Calculated properties

crystal & system & theory & remark & transition level above valence band of amorphous Al2O3 (0/-2) [eV] \\
\hline
V_O defect in the interface region of a-Al$_{2}$O$_{3}$ on a-SiO$_{2}$ & d$_{int}$ = 5.2 Å (in a-Al$_{2}$O$_{3}$, from interface #1) & r2SCAN & one site in one model; the glass itself may hold the carrier; includes a wider rearrangement of the stack; the carrier is trapped on other atoms nearby; the same calculation in HSE06 missed its lab check & 4.32 \\